{"formula": "MgPt2Cu", "sg": "P4/mmm", "xc": "GGA-PBE", "centroid of the occupied copper d states [eV]": -2.15}